{"formula": "slab of Si(110) whose top-layer atoms are each capped with one H", "case": "etch step (*Si)(*SiH)2SiH + MeOH(g) → (*Si)(*SiH)2Si(OCH3) + H2(g) (MeOH replacing H), cell area 1.25 nm²", "xc": "RPBE//r2SCAN+rVV10", "remark": "not checked against measurements", "adsorption energy ΔE_ads of the unreacted species (more negative = more strongly bound) [eV]": 0.11, "E(separated products) − E(separated reactants) [eV]": -0.32, "final-state energy relative to the separated reactants (products still adsorbed) [eV]": -0.32, "desorption energy of the gas-phase product [eV]": 0.00}
{"formula": "α-cristobalite SiO2(101) terminated by 4.9 non-geminal single silanol groups per nm²", "case": "reaction O-MoCl4* + GeH4 → O-MoHCl3* + GeH3Cl (ligand swap with a co-reactant; following O-H* + MoCl5 → O-MoCl4* + HCl; the grafted Mo is bonded to one O of the surface), 1.63 nm² supercell", "xc": "HSE06-D3(BJ)//r2SCAN+rVV10 with a ωB97M-V cluster correction", "remark": "not checked against measurements", "E_ads of the unreacted molecule (negative = bound) [eV]": -0.18, "energy of reaction between isolated reactants and isolated products [eV]": 0.12, "reaction energy excluding product desorption (separated reactants to adsorbed products) [eV]": -0.47, "desorption energy of the gaseous product [eV]": 0.59}
{"formula": "hydrogen-passivated (2×1) reconstruction of the silicon (001) surface, outside the reaction site", "case": "reaction SiCl2(g) → SiCl2* (addition to dangling bonds; the Si atom bridges the two sites) at the two atoms of one dimer (bare Ge and bare Ge), 2.36 nm² supercell", "xc": "HSE06-D3(BJ)//r2SCAN+rVV10 with a ωB97M-V cluster correction", "remark": "not checked against measurements; one of the step's bonds has already formed", "E_ads of the unreacted molecule (negative = bound) [eV]": -1.22}
{"formula": "glassy AlF3", "case": "ligand transfer F* + AlCl(CH3)2 → Cl* + AlF(CH3)2, which hands Cl to a top Al atom (originally bonded to 5 F), 1.39 nm² supercell", "xc": "ωB97M-V//r2SCAN+rVV10", "remark": "not checked against measurements; one site of one small amorphous model", "adsorption energy E_ads prior to reaction, with negative values for exothermic adsorption [eV]": -2.06, "E_rxn, isolated reactants to isolated products [eV]": 0.08, "E(adsorbed products) − E(separated reactants) [eV]": -1.22, "product desorption energy [eV]": 1.30}
{"formula": "InP(100)-(2×2), ending in P dimers with one H each", "case": "etch step *In + *PH2 + HF(g) → *In-F + PH3(g) (HF turning PH2 into PH3; once the site has reacted with 1 HF), 1.39 nm² cell", "xc": "rev-vdW-DF2//r2SCAN+rVV10", "remark": "not checked against measurements", "adsorption energy E_ads prior to reaction, with negative values for exothermic adsorption [eV]": -0.52, "E_rxn, isolated reactants to isolated products [eV]": 1.72}
{"formula": "clean amorphous HfO2 surface", "case": "etch step COF2(g) → COF (on 1 Hf and 1 O) + F (on 2 Hf) (COF2 breaking its C-F bond), 1.19 nm² supercell", "xc": "rev-vdW-DF2//r2SCAN+rVV10", "remark": "not checked against measurements; one patch of a glass that a learned potential made", "adsorption energy E_ads prior to reaction, with negative values for exothermic adsorption [eV]": -0.91, "reaction energy relative to the separated reactants [eV]": -2.61}
{"formula": "4H-SiC(000-1) with H on all other sites", "case": "reaction C2H2(g) → C2H2* (addition to dangling bonds; one C atom bonds to each site) at two neighbouring top atoms (bare C and bare C), 0.98 nm² supercell", "xc": "RPBE//r2SCAN+rVV10", "remark": "not checked against measurements", "E_ads of the unreacted molecule (negative = bound) [eV]": 0.01, "reaction energy from separated reactants to product [eV]": -3.85}
{"formula": "hydroxylated bixbyite In2O3(111), with 3.4 bridging OH per nm²", "case": "reaction O-H* + Hf(NMe2)4 → O-Hf(NMe2)3* + HNMe2 (first ligand exchange), 1.78 nm² cell", "xc": "r2SCAN+rVV10", "remark": "not checked against measurements", "E_ads of the unreacted molecule (negative = bound) [eV]": -2.23, "energy of reaction between isolated reactants and isolated products [eV]": -1.89, "ΔE_rxn from the separated reactants to the separated products, at the most favourable site found [eV]": -2.00, "reaction energy excluding product desorption (separated reactants to adsorbed products) [eV]": -2.21, "desorption energy of the gaseous product [eV]": 0.32}